Computed values

According to r2SCAN+D3(BJ)-ATM, Cu substituting for Zn (site 1 of 3) in Cd2HgZn3S6 [P3m1] (1 in 12) (remark: doubtful: the moment doesn't fit the electron count, so bands are partly filled on this k-mesh) has a M_tot per cell of 0.778 μ_B and a maximum spin magnetic moment on a single atom of 0.321 μ_B.
According to PBEsol, Zn on the Al site (Zn_Al) in La2FeAlO6 [C2/m, #12] (1 in every 4 substituted) (remark: not the ground state) has a M_tot per cell of 19 μ_B and a maximum spin magnetic moment on a single atom of 3.790 μ_B.
According to PBEsol, a neutral As vacancy (site 3 of 6) in GaAl6As6Sb [Cm] (42-atom cell) (remark: doubtful) has a M_tot per cell of 0.500 μ_B and a maximum spin magnetic moment on a single atom of 0.056 μ_B.
According to r2SCAN, Br substituting for O in akimotoite (MgSiO3) [R-3] (4.17% Br) has a M_tot per cell of 1 μ_B and a maximum spin magnetic moment on a single atom of 0.189 μ_B.
According to r2SCAN+D3(BJ), a neutral missing vanadium atom (Va_V) in CsVF3 [Pm-3m, #221] (40-atom host supercell) has a M_tot per cell of 1.052 μ_B and a maximum spin magnetic moment on a single atom of 2.456 μ_B.
According to HSE06, Nb substituting for Ru in BaSrRu2O6 [I-42m] (1 in 6) has a M_tot per cell of 9 μ_B and a maximum spin magnetic moment on a single atom of 1.240 μ_B.
According to PBEsol+SOC, a Re-for-Sn substitution in SnSb₂Te₄ [R3̄m] (1 out of 4) (remark: doubtful: the moment doesn't fit the electron count, so bands are partly filled on this k-mesh) has a M_tot per cell of 0.879 μ_B, a maximum spin magnetic moment on a single atom of 0.489 μ_B and a largest magnitude of the atomic orbital moment μL of 0.308 μ_B.
At the r2SCAN level, neutral antisite Mn on the Y sublattice in Y₂MnNiO₆ [C2/m] (40-atom supercell) shows a M_tot per cell of 24 μ_B and a maximum spin magnetic moment on a single atom of 3.467 μ_B.